Computed values

Task: estimate the r2SCAN+rVV10 result for the etch step (*O)3Si(OCH3) + HF(g) + HF(g) → (*O)2SiF(OCH3) + *OH + HF(g) (HF breaking the Si-O back bond, with a second HF as the proton's relay) on α-cristobalite SiO2(101) surface with 4.9 OCH3 groups per nm² (1.63 nm² surface cell) (remark: charges from the smooth valence density).
Answer: QTAIM charge of the reacting Si atom in the transition state 3.24 e and QTAIM charge of the reacting O atom in the transition state -1.57 e